Calculated properties

Task: estimate the PBEsol result for CuLaO3(010) surface (Pbcm) (12.6 Å thick film).
Answer: surface energy 0.99 J/m2

Task: estimate the r²SCAN result for C5Ta3TiV(110) surface (I4mm) (4.4 Å thick film).
Answer: surface energy 1.82 J/m2

Task: estimate the PET-OMat-S (machine-learned potential) result for Au2GaSn2(010) surface (Cmc2_1) (19.4 Å thick film).
Answer: surface energy 0.43 J/m2

Task: estimate the PBEsol result for the (100) surface of Sc2MnGe2 (P4/mbm) (9.8 Å film) (remark: not the ground state).
Answer: surface energy 1.86 J/m2